First-principles data

- thermal ALD of Ir on Ir(211) from Ir(acac)(CO)2, then H2, doses: 10 Pa for 2 s then 100 Pa for 10 s, with 5 s purges, acac: acetylacetonate: a mean-field microkinetic model on r²SCAN+rVV10//rev-vdW-DF2 (worse than guessing on published processes) (remark: this model missed its lab check; every site acts as a step edge in the model; the precursor already loosens a ligand as it lands; the model has no sink for the precursor's carbon, so any that stays limits growth) low-temperature edge of the ALD window for temperatures scanned from 50 to 400 °C 200 °C
- thermal ALD cycle RhCl3 / purge / Zn(C2H5)2 / purge for Rh on Rh(111), doses: 10 Pa for 2 s then 100 Pa for 10 s, with 5 s purges: a mean-field microkinetic model on optB88-vdW//rev-vdW-DF2 (worse than guessing on published processes) (remark: this model missed its lab check; saturation is unsure, as dense layers rebuild the surface) low-temperature edge of the ALD window for temperatures scanned from 50 to 400 °C 225 °C, ALD process window, max. temperature (50–400 °C scanned) 225 °C
- ABC-type thermal ALD of Ru on Ru(0001) (A = Ru(1,3-butadiene)(PhEt), B = O2, C = NH3), doses: 10 Pa for 2 s then 100 Pa for 10 s then 100 Pa for 10 s, with 5 s purges, PhEt: ethylbenzene: a mean-field microkinetic model on optB88-vdW//rev-vdW-DF2 (worse than guessing on published processes) (remark: this model missed its lab check; the precursor already loosens a ligand as it lands; the model has no sink for the precursor's carbon, so any that stays limits growth) low-temperature edge of the ALD window for temperatures scanned from 50 to 400 °C 350 °C